| Formula | Space group | Case | Functional | Substitution energy [eV] |
|---|---|---|---|---|
| Cd2Si2PAs3 | #5 | Ge dopant on a P site (Ge_P), 1 of 4 replaced | r²SCAN | 1.50 |